DFT results

bare Pnma-NiSi(010) (shortest cell edge along b), surface Ni atom (bonded to 3 Si, and to N of the adsorbate; level with the adsorbate-free surface's top heavy atom) beside intact adsorbed NO, coverage 0.89 per nm² by RPBE ΔSCF on r2SCAN+rVV10 geometries (remark: its lab check passed, but had no case like this; the thin slab distorts; the surface is metastable, as it has a lower form; at best metastable, as a reacted form is lower) => XPS chemical shift of Ni 2p3/2 from the substrate component -1.00 eV